First-principles data

InAlO3 [#12]
functional: BEEF-vdW
V/N: 12 A^3/atom